DFT results

crystal & space group & theory & mean electron mass [electron masses] \\
\hline
BeH2Br2 & C2/c & r2SCAN+rVV10 & 0.52 \\